Simulation summary

Crystal & Space group & Case & Functional & Result \\
\hline
AlInLi$_{2}$S$_{3}$Se & P1, No. 1 & - & r2SCAN meta-GGA & electron band mass 0.37 m0 \\
Ga$_{2}$In$_{3}$P$_{4}$Sb & R3m, No. 160 & (0001) in-plane biaxial strain of +1.6% & DFT-LDA & E$_{strained}$ − E$_{unstrained}$ 5.244 meV per atom; mean in-plane stress σ$_{∥}$ (positive = tensile) 2.072 GPa \\